First-principles data

When Cu6MgOF11 (space group P1, triclinic) is calculated with r2SCAN+U, the mean Bader basin volume (Cu) is 10.3 Å³, the mean Bader basin volume (Mg) is 4.4 Å³, the mean Bader basin volume (O) is 11.7 Å³ and the mean Bader basin volume (F) is 12.8 Å³. When CaLaNi2Ga4 intermetallic (space group Amm2, orthorhombic) is calculated with DFT-r2SCAN, the mean Bader basin volume (Ca) is 14.3 Å³, the mean Bader basin volume (La) is 22.8 Å³, the mean Bader basin volume (Ni) is 16.5 Å³ and the mean Bader basin volume (Ga) is 20.0 Å³.